DFT results

compound & symmetry & case & functional & remark & result \\
\hline
Hf₃Se₄Te₂ & C2/m, monoclinic & neutral vacancy on the hafnium sublattice (next to 6 Se), 27-atom cell, from the pure elements & r²SCAN+rVV10 & doubtful: it includes the strain energy of another functional's geometry & E_f 6.81 eV \\
ordered Mg₀.₂Hg₀.₈O & I4/m, tetragonal & - & PBEsol & - & DOS within ~0.4 eV of EF 0.240 states/eV per atom \\